First-principles data

elementary step cyclo[C(CH<sub>2</sub>CH<sub>3</sub>)CH(O)CHCHCHCH]* + O* -> cyclo[C(CH<sub>2</sub>CH<sub>2</sub>)CH(O)CHCHCHCH]* + OH* on the Ru(10-11) surface
functional: r²SCAN+rVV10//rev-vdW-DF2
remark: not checked against measurements
ΔE<sub>rxn</sub> (species adsorbed separately): 0.12 eV